Crystal, Symmetry, System, Functional, Remark, Result
Rb₂MoO₂S₂, C2/c, "(001) surface plane, slab thickness = 8.4 Å", optB88-vdW, doubtful: it includes the strain energy of another functional's geometry, surface energy σ 0.27 J/m^2
ScIrRh6, Fm-3m, "Zr substituting for Sc, 1 in 4", optB88-vdW, doubtful: it includes the strain energy of another functional's geometry, ΔE_sub 0.13 eV
Pt2SnSb3, Pm, -, DFT-r2SCAN, -, unit cell dimension a 5.367 Å; b lattice parameter 4.005 Å; c-axis lattice parameter 6.606 Å; interaxial angle β in the conventional cell 90.88 degrees
AgIn₃, P6̄m2, -, DFT-r2SCAN, -, unit cell dimension a 3.259 Å; c-axis lattice parameter 10.29 Å; crystallographic density Dx 7.933 g/cm³; average distance from each atom to its closest neighbor 3.062 Å; smallest interatomic separation 2.996 Å
PtCu5, P2/m, "(001) surface, 12.5 Å film", DFT-PBEsol, -, surface energy σ 1.78 J/m^2
MgCdZnS₃, Imm2, "(100) surface plane, slab thickness = 7.9 Å", MS2, -, CBM depth below vacuum 3.63 eV
Mo3CoNi2Si3, Imm2, -, DFT (LDA), doubtful: it includes the strain energy of another functional's geometry, ΔHf 0.02 eV/atom
Ca₂ZrO₄, Pbam, -, DFT-HSE06, -, unit cell dimension a 5.712 Å; b lattice parameter 9.878 Å; c-axis lattice parameter 3.281 Å; crystallographic density Dx 4.223 g/cm³; average distance from each atom to its closest neighbor 2.171 Å; smallest interatomic separation 2.068 Å
ZrSnTe₁₀, Amm2, -, r²SCAN+rVV10, -, average distance from Sn to its 8 nearest neighbors 3.172 Å
LaCN₂F, P2₁/m, "(110) surface plane, slab thickness = 12.6 Å", DFT-PBEsol, -, CBM depth below vacuum 2.57 eV
RuCo₂Ag, P3m1, "(112̄0) surface plane, slab thickness = 6.6 Å", DFT-r2SCAN, -, average DOS within approximately ±0.2 eV of the Fermi level 0.855 states/eV per atom; spin polarization near EF -31.64 %; largest local magnetic moment (spin contribution) 2.141 μB
O3-NiO₂, -, "freestanding sheet, 4 monolayers", HSE06+D3, -, cleavage energy Ecl 0.29 J/m^2
La₂Au₃ZnGa₄, P4̄m2, "aluminum replacing gallium (AlGa) (site 1 of 3), 1 out of 16", DFT-HSE06, -, average DOS within approximately ±0.4 eV of the Fermi level 0.364 states/eV per atom
ZrCuSn, P6₃mc, "neutral zirconium vacancy (VZr), supercell size: 36 atoms", DFT-HSE06, -, average DOS within approximately ±0.4 eV of the Fermi level 0.286 states/eV per atom
La₆AlSb₂, P6̄2m, "(101̄0) surface plane, slab thickness = 22.0 Å", rMS-RPBEl, -, average DOS within approximately ±0.2 eV of the Fermi level 1.372 states/eV per atom
AgIn₆Au₅Sn₃, P1, "bismuth replacing indium (BiIn) (site 1 of 6), 1 out of 12", DFT-PBEsol, -, ΔE_sub 0.50 eV